Relaxed structures from a DFT study of interstitial O near the interface of monoclinic HfO2(001) on amorphous SiO2

They can include metastable forms and reference structures, such as a clean host or a free molecule. Learned potentials proposed many of the starting structures, and made any amorphous part.

A periodic cell (Hf50O179Si39, charge +1, net moment 1 μB), relaxed in HSE06:
268
Lattice="11.4649 0 0 0.1224 11.5557 0 0 0 26.6217" pbc="T T T"
O 10.523 1.783 0.142
O 0.54 4.115 0.076
O 2.901 8.648 0.106
O 7.963 8.791 0.061
O 3.451 11.33 0.114
O 1.211 6.762 0.23
O 6.082 4.157 0.343
O 9.697 5.527 0.421
O 2.797 2.304 0.525
O 0.621 9.33 0.561
O 7.469 0.199 0.661
O 5.478 7.007 0.728
Hf 5.695 11.39 0.686
Hf 3.574 6.779 0.928
Hf 10.014 9.05 0.976
Hf 0.793 2.225 1.23
Hf 7.712 4.432 1.236
Hf 9.118 0.794 1.434
Hf 4.693 3.171 1.418
Hf 0.208 5.599 1.602
Hf 2.421 10.097 1.572
Hf 6.837 7.978 1.653
O 1.214 0.321 1.813
O 3.595 4.907 1.789
O 8.207 2.612 1.88
O 5.853 9.703 1.893
O 10.608 7.329 1.959
O 5.449 1.422 2.394
O 7.75 6.14 2.444
O 10.142 10.684 2.41
O 0.926 3.767 2.562
O 3.282 8.339 2.587
O 8.622 8.66 2.712
O 10.82 1.746 2.752
O 3.865 10.938 2.815
O 6.253 3.989 2.868
O 1.667 6.268 2.867
O 10.313 5.091 3.172
O 8.156 0.53 3.33
O 3.528 2.833 3.258
O 1.26 9.736 3.307
O 5.894 7.552 3.477
Hf 7.136 2.268 3.703
Hf 2.625 4.602 3.714
Hf 9.488 6.944 3.68
Hf 4.845 9.317 3.75
Hf 0.337 11.55 3.664
Hf 3.971 1.029 4.046
Hf 1.774 7.93 4.15
Hf 8.665 10.274 4.11
Hf 10.854 3.348 4.15
Hf 6.316 5.665 4.162
O 1.937 0.769 4.438
O 8.856 3.033 4.518
O 4.322 5.378 4.5
O 6.655 10.008 4.474
O 11.218 7.554 4.555
O 5.852 1.283 5.067
O 1.297 3.618 5.121
O 8.216 5.912 5.107
O 10.548 10.53 5.066
O 3.648 8.229 5.181
O 11.148 1.453 5.343
O 6.605 3.753 5.407
O 2.066 6.055 5.437
O 8.944 8.36 5.367
O 4.373 10.688 5.374
O 3.594 2.024 5.93
O 10.494 4.391 5.952
O 1.369 8.931 5.973
O 8.282 11.262 5.953
O 5.961 6.57 6.056
Hf 1.593 1.721 6.285
Hf 8.481 4.046 6.341
Hf 10.843 8.606 6.334
Hf 6.281 10.943 6.301
Hf 3.938 6.339 6.372
Hf 9.902 0.407 6.71
Hf 5.324 2.727 6.721
Hf 0.767 5.046 6.786
Hf 7.698 7.332 6.779
Hf 3.117 9.637 6.764
O 8.973 2.229 7.14
O 6.695 9.094 7.109
O 2.124 11.413 7.058
O 4.36 4.509 7.152
O 11.313 6.84 7.243
O 6.213 1.03 7.679
O 1.649 3.342 7.726
O 10.884 10.262 7.665
O 8.565 5.647 7.775
O 3.995 7.931 7.788
O 0.102 1.28 7.953
O 7.019 3.613 8.005
O 9.352 8.187 8.017
O 4.784 10.501 7.954
O 2.446 5.896 8.053
O 8.844 0.086 8.527
O 4.294 2.414 8.56
O 11.156 4.694 8.642
O 2.046 9.292 8.608
O 6.663 7.023 8.7
Hf 7.915 1.864 8.902
Hf 5.672 8.788 8.941
Hf 1.083 11.103 8.875
Hf 3.326 4.171 8.958
Hf 10.23 6.506 9.058
Hf 4.709 0.581 9.293
Hf 9.379 9.824 9.341
Hf 0.154 2.87 9.371
Hf 7.097 5.19 9.431
Hf 2.478 7.485 9.43
O 2.709 0.25 9.663
O 7.391 9.568 9.702
O 9.637 2.43 9.889
O 5.074 4.893 9.872
O 0.507 7.117 9.945
O 11.267 10.099 10.235
O 6.589 0.844 10.27
O 2.039 3.116 10.304
O 8.96 5.378 10.404
O 4.386 7.727 10.429
O 0.467 0.965 10.54
O 7.335 3.291 10.538
O 5.159 10.212 10.531
O 2.784 5.571 10.647
O 9.633 7.944 10.697
O 4.323 1.581 11.101
O 8.978 10.968 11.12
O 2.095 8.774 11.194
O 11.278 3.793 11.292
Hf 2.325 1.156 11.524
O 6.698 6.093 11.527
Hf 9.222 3.636 11.594
Hf 4.704 5.914 11.633
Hf 7.085 10.488 11.582
Hf 11.464 8.36 11.69
Hf 10.613 0.037 11.847
Hf 6.132 2.21 11.799
Hf 1.614 4.474 11.986
Hf 3.975 9.448 11.966
O 7.469 8.758 12.335
O 2.999 11.051 12.301
Hf 8.37 7.042 12.366
O 4.966 3.843 12.513
O 1.56 7.323 12.608
O 9.633 1.671 12.826
O 10.948 9.909 12.75
O 7.208 0.695 12.886
O 2.539 2.836 12.877
O 7.616 3.098 13.044
O 0.707 0.661 13.149
O 9.415 4.958 13.076
O 10.45 7.156 13.128
O 4.136 7.706 13.076
O 5.473 10.512 13.101
O 3.205 5.463 13.213
O 0.585 5.096 13.521
O 4.782 1.57 13.635
Si 3.999 3.047 13.574
Si 2.783 6.971 13.638
Si 8.24 1.733 13.668
Si 10.614 5.685 13.896
Si 5.059 0.035 14.28
O 8.066 6.931 14.334
O 1.602 9.855 14.293
Si 0.835 11.311 14.487
O 3.875 3.54 15.054
O 2.354 7.446 15.117
O 3.946 11.009 15.092
O 10.809 11.051 15.111
O 8.191 1.714 15.284
O 6.166 0.246 15.41
O 10.502 5.427 15.486
O 8.979 9.101 15.522
Si 1.615 8.831 15.56
O 1.558 0.465 15.693
Si 8.224 7.664 15.748
O 11.531 8.642 15.937
Si 10.354 9.77 16.014
Si 6.891 1.406 16.261
Si 2.91 11.155 16.315
O 5.982 2.751 16.424
O 6.773 7.88 16.394
Si 4.6 3.615 16.491
O 4.769 5.195 16.746
O 2.419 9.65 16.714
O 9.018 6.85 16.925
Si 10.277 5.851 17.036
O 3.534 3.012 17.525
O 10.21 10.27 17.521
O 3.45 0.369 17.551
O 0.122 6.617 17.583
O 4.576 7.743 17.623
O 7.208 0.802 17.718
Si 6.093 8.328 17.774
Si 4.177 6.19 17.891
O 6.357 9.908 17.878
O 10.056 4.65 18.138
O 2.595 6.045 18.051
Si 3.101 1.723 18.381
O 1.528 1.719 18.693
Si 7.049 11.094 18.732
Si 1.195 6.392 18.76
Si 10.076 10.584 19.086
O 4.91 5.685 19.233
O 6.648 7.67 19.159
O 10.771 0.374 19.406
O 8.484 10.717 19.394
Si 10.722 4.372 19.627
O 1.342 7.721 19.644
O 4.01 1.756 19.694
O 0.664 5.175 19.678
Si 0.4 1.472 19.834
O 10.767 9.398 19.949
O 5.952 11.389 19.873
O 11.025 2.833 19.961
Si 6.112 6.41 20.018
O 7.324 5.382 20.234
Si 0.751 8.927 20.512
O 1.842 10.134 20.46
Si 4.841 0.805 20.692
O 9.771 4.878 20.833
O 1.19 1.011 21.19
O 5.873 1.718 21.515
Si 8.307 5.02 21.464
O 5.466 6.8 21.46
O 3.691 0.021 21.555
Si 2.213 11.257 21.582
O 5.24 4.179 22.016
O 7.77 3.622 22.138
O 0.59 8.488 22.066
Si 6.284 2.998 22.386
O 8.266 6.271 22.522
Si 5.052 5.692 22.565
O 1.735 10.637 23.023
O 3.565 5.812 23.122
Si 0.774 9.361 23.412
O 6.052 5.869 23.827
Si 7.416 6.702 23.847
O 6.111 2.446 23.911
O 10.792 9.837 23.925
O 7.082 8.249 24.147
O 10.146 0.71 24.344
O 1.771 4.555 24.385
O 11.203 3.006 24.456
O 8.295 10.434 24.501
O 3.567 1.426 24.605
Si 3.255 5.126 24.562
O 1.365 8.461 24.616
O 10.872 5.595 24.699
Si 9.825 10.772 24.797
Si 4.86 2.409 24.913
O 4.217 3.876 24.928
Si 0.365 4.355 25.076
O 8.292 6.217 25.111
Si 11.094 1.622 25.228
Si 7.282 9.421 25.264
Si 9.805 6.402 25.569
O 1.148 1.11 25.684
O 3.445 6.177 25.716
O 5.957 10.192 25.725
O 10.29 7.859 25.924
Si 2.784 1.102 25.986
Si 1.391 8.246 26.208
O 5.239 1.805 26.392
O 9.989 10.755 26.416
O 9.306 4.196 26.576

A periodic cell (Hf50O178Si39), relaxed in r2SCAN:
267
Lattice="11.4649 0 0 0.1224 11.5557 0 0 0 26.6217" pbc="T T T"
O 0.605 4.072 0.07
O 8.097 8.65 0.055
O 2.273 8.194 0.229
O 3.492 11.184 0.157
O 10.316 1.961 0.256
O 9.861 5.536 0.378
O 6.113 4.266 0.471
O 5.32 7.116 0.549
O 0.475 9.688 0.555
O 2.938 2.222 0.675
O 7.432 0.152 0.817
Hf 5.669 11.315 0.843
Hf 7.934 4.316 0.92
Hf 0.785 2.068 1.085
Hf 3.505 6.691 1.065
Hf 9.957 9.116 1.11
Hf 9.098 0.774 1.531
Hf 4.78 3.124 1.494
Hf 6.81 7.801 1.585
Hf 2.377 10.037 1.586
Hf 0.064 5.426 1.677
O 1.279 0.265 1.93
O 8.23 2.645 1.928
O 3.71 4.863 1.894
O 5.953 9.593 1.949
O 10.703 7.376 1.966
O 7.802 6.051 2.292
O 5.472 1.34 2.479
O 3.322 8.315 2.531
O 10.118 10.618 2.486
O 0.905 3.691 2.561
O 1.7 6.253 2.64
O 8.582 8.61 2.73
O 10.829 1.638 2.776
O 3.917 10.866 2.792
O 6.175 3.891 2.974
O 10.292 5.025 3.169
O 3.544 2.781 3.339
O 1.242 9.654 3.289
O 8.164 0.513 3.418
O 5.861 7.413 3.384
Hf 2.629 4.529 3.695
Hf 9.458 6.929 3.673
Hf 4.886 9.252 3.745
Hf 0.373 11.518 3.724
Hf 7.14 2.269 3.772
Hf 3.996 0.967 4.085
Hf 6.313 5.561 4.141
Hf 1.76 7.86 4.122
Hf 10.894 3.237 4.173
Hf 8.653 10.24 4.166
O 1.968 0.681 4.499
O 8.892 2.984 4.548
O 4.312 5.315 4.528
O 11.213 7.468 4.545
O 6.663 9.921 4.52
O 5.871 1.243 5.117
O 1.326 3.55 5.133
O 8.22 5.874 5.057
O 3.643 8.17 5.134
O 10.554 10.489 5.094
O 11.166 1.416 5.371
O 2.038 6.016 5.356
O 8.954 8.318 5.366
O 4.386 10.64 5.365
O 6.641 3.715 5.46
O 10.52 4.362 5.934
O 1.365 8.902 5.906
O 3.615 1.965 5.98
O 5.959 6.546 6.033
O 8.283 11.21 6.003
Hf 1.617 1.683 6.338
Hf 10.848 8.569 6.344
Hf 6.268 10.913 6.344
Hf 8.517 4.004 6.368
Hf 3.933 6.3 6.364
Hf 3.107 9.591 6.742
Hf 9.912 0.358 6.752
Hf 5.335 2.695 6.769
Hf 0.78 5.014 6.789
Hf 7.686 7.295 6.778
O 6.713 9.067 7.124
O 2.149 11.382 7.079
O 8.998 2.196 7.167
O 4.377 4.487 7.161
O 11.324 6.809 7.23
O 6.226 0.997 7.715
O 1.665 3.316 7.746
O 10.893 10.218 7.668
O 8.582 5.621 7.758
O 4.013 7.916 7.762
O 0.119 1.244 7.98
O 7.042 3.582 8.037
O 2.445 5.887 8.018
O 9.353 8.156 8.025
O 4.781 10.48 7.956
O 2.001 9.248 8.5
O 8.857 0.054 8.562
O 4.298 2.403 8.597
O 11.146 4.664 8.62
O 6.676 6.995 8.689
Hf 7.931 1.839 8.945
Hf 1.107 11.067 8.907
Hf 3.327 4.182 8.985
Hf 5.676 8.769 8.96
Hf 10.236 6.485 9.065
Hf 4.711 0.557 9.325
Hf 0.169 2.861 9.4
Hf 7.113 5.172 9.445
Hf 9.382 9.781 9.376
Hf 2.5 7.521 9.451
O 2.715 0.213 9.712
O 7.389 9.52 9.74
O 9.651 2.412 9.913
O 5.103 4.884 9.856
O 0.527 7.086 9.91
O 11.261 10.099 10.224
O 6.601 0.816 10.29
O 2.036 3.147 10.339
O 8.977 5.362 10.412
O 4.431 7.706 10.397
O 5.142 10.209 10.537
O 0.472 0.969 10.566
O 7.347 3.273 10.565
O 2.825 5.583 10.617
O 9.68 7.917 10.714
O 4.327 1.57 11.119
O 2.118 8.851 11.089
O 8.968 10.934 11.157
O 11.262 3.862 11.275
O 6.723 6.102 11.528
Hf 2.316 1.206 11.572
Hf 9.227 3.629 11.626
Hf 4.715 5.916 11.614
Hf 7.057 10.46 11.627
Hf 0.108 8.268 11.686
Hf 6.139 2.184 11.816
Hf 10.744 11.537 11.841
Hf 3.84 9.478 11.918
Hf 1.565 4.585 12.038
O 5.006 3.85 12.434
Hf 8.399 7.027 12.399
O 7.515 8.752 12.386
O 3.02 11.143 12.411
O 1.454 6.89 12.54
O 11.009 9.838 12.716
O 9.644 1.666 12.808
O 7.221 0.67 12.906
O 2.552 2.903 12.905
O 3.993 7.748 13.03
O 7.607 3.081 13.076
O 9.376 4.939 13.143
O 10.471 7.097 13.149
O 5.459 10.535 13.112
O 0.696 0.678 13.152
O 3.286 5.421 13.232
Si 4.03 3.144 13.552
Si 2.697 6.903 13.573
O 4.755 1.619 13.669
Si 8.258 1.713 13.666
O 0.495 4.803 13.665
Si 10.622 5.633 13.943
Si 5.012 0.057 14.281
O 1.583 9.829 14.262
O 8.004 6.935 14.371
Si 0.821 11.299 14.462
O 4.113 3.765 14.994
O 10.758 11.062 15.015
O 2.232 7.389 15.052
O 3.929 10.993 15.13
O 8.221 1.689 15.287
O 6.117 0.295 15.425
Si 1.534 8.783 15.514
O 8.861 9.169 15.466
O 10.521 5.588 15.556
O 1.513 0.4 15.72
Si 8.141 7.719 15.758
O 11.429 8.648 15.861
Si 10.269 9.8 15.926
Si 6.907 1.427 16.249
Si 2.866 11.075 16.329
O 6.053 2.801 16.482
Si 4.66 3.65 16.494
O 6.705 7.874 16.473
O 2.352 9.563 16.692
O 4.763 5.17 17.02
O 8.982 7.003 16.968
Si 10.255 6.031 17.082
O 3.48 2.891 17.272
O 10.132 10.342 17.424
O 3.36 0.252 17.62
O 7.249 0.802 17.694
O 11.497 6.837 17.748
O 4.51 7.763 17.695
Si 6.031 8.333 17.859
O 6.325 9.914 17.927
Si 4.076 6.233 18.042
O 10.013 4.78 18.118
O 2.479 6.136 18.107
Si 3.059 1.714 18.268
O 1.478 1.821 18.542
Si 7.047 11.126 18.718
Si 1.123 6.515 18.892
Si 10.052 10.639 18.992
O 10.758 0.427 19.307
O 6.504 7.717 19.309
O 8.477 10.737 19.389
O 4.658 5.847 19.498
O 4.008 1.881 19.554
Si 10.645 4.449 19.594
Si 0.357 1.572 19.684
O 0.581 5.252 19.744
O 10.934 2.894 19.832
O 10.775 9.449 19.812
O 5.965 11.511 19.843
O 1.323 7.764 19.897
Si 5.951 6.483 20.216
O 7.138 5.394 20.294
O 1.826 10.278 20.43
Si 4.845 0.967 20.591
Si 0.705 9.1 20.551
O 9.653 4.89 20.787
O 1.195 1.204 21.031
O 5.844 1.89 21.438
O 3.698 0.195 21.451
Si 8.214 5.06 21.454
Si 2.223 11.481 21.468
O 5.441 6.824 21.737
O 0.364 8.959 22.139
O 7.705 3.698 22.21
O 5.126 4.228 22.248
Si 6.226 3.054 22.465
O 8.271 6.355 22.454
Si 5.096 5.718 22.887
O 1.778 11.021 22.954
Si 0.677 9.928 23.402
O 3.676 5.909 23.61
O 6.091 2.387 23.939
Si 7.559 6.73 23.865
O 6.284 5.753 24.004
O 10.828 10.626 24.003
O 6.992 8.197 24.206
O 1.861 4.096 24.303
O 10.88 3.078 24.53
O 8.318 10.284 24.508
O 1.312 9.01 24.576
O 9.172 1.135 24.661
O 3.648 1.371 24.743
O 11.257 5.642 24.717
Si 3.167 4.926 24.806
Si 9.607 11.134 24.931
Si 4.927 2.348 25.046
O 8.702 6.489 24.977
Si 0.451 4.186 25.051
O 4.311 3.847 25.182
Si 7.298 9.344 25.322
Si 9.679 2.459 25.42
Si 10.137 6.341 25.622
O 8.536 3.502 25.795
O 6.006 10.103 25.867
O 1.216 1.092 25.953
O 10.896 7.794 25.996
Si 2.807 1.032 26.1
O 2.763 5.81 26.072
Si 0.923 8.6 26.059
O 5.397 1.771 26.5
O 9.833 10.87 26.521
